DFT results

PET-OMat-S (machine-learned potential) predicts that Co3Ni2Cu2 (R3m) has a shear modulus (Hill average) of 78.99 GPa, a Young's modulus (Hill average) of 206.2 GPa, an elastic constant C11 of 316.5 GPa, an elastic constant C12 of 124.5 GPa, an elastic constant C13 of 95.28 GPa and an elastic constant C33 of 327.1 GPa.
DFT-r2SCAN gives a neutral Co vacancy in As2 Co1 La1 (I4/mmm, no. 139) (32-atom cell) (remark: doubtful: the cells may differ in a second way, such as a distortion that only some of them made, so their differences needn't come from the stated change) a density of states within about 0.4 eV of the Fermi level of 0.558 states/eV per atom.